Computed values

According to RPBE//r²SCAN+rVV10, the etch step *Ga + *OH + HF(g) + NH3(g) → *Ga-F + H2O(g) + NH3(g) (HF turning OH into H2O, with NH3 as the proton's relay) on hydroxylated β-Ga$_{2}$O$_{3}$(010) slab with a terminal OH density of 5.8 nm⁻² and a bridging OH density of 5.8 nm⁻² (supercell cross-section 1.37 nm²) (remark: not checked against measurements; a barrierless path may exist; a better way to the gas may need less; a higher saddle may lie on the way; no saddle was found) has a forward barrier from the starting geometry of the path of 1.00 eV and an overall reaction barrier, taken as the greatest climb from any state to a later one on the energy profile including desorption of 1.03 eV.